[rev-vdW-DF2] SiBr₃Cl adsorbed on the ScSi (010) face terminated by scandium and silicon (c axis shortest, b axis longest): minimum bond length from adsorbed-species chlorine to surface scandium = 2.86 Å, minimum bond length from adsorbed-species bromine to surface scandium = 2.80 Å, intra-adsorbate Cl–Si bond length = 2.38 Å, max. Si-Br bond length (adsorbate) = 2.70 Å